First-principles data

* CaAl₂ZrO₆ (R32), at 1.5 GPa: WC hole effective mass (harmonic mean over directions) 0.965 m₀